Compound; Space group; System; Method; Remark; Highest Γ-point phonon frequency [cm^-1]
YZr2N3; I4/mmm; +1% biaxial strain in the (001) plane; SevenNet-0 (machine-learned potential); without LO-TO splitting; 473